DFT results

In2Ga2As3Sb (space group P3m1) / SevenNet-0 (machine-learned potential) / mean atomic volume 28.3 Å³ per atom
GaAl₃As₃Bi (space group Pmm2) / GFN1-xTB (tight binding) / mean atomic volume 25.7 Å³ per atom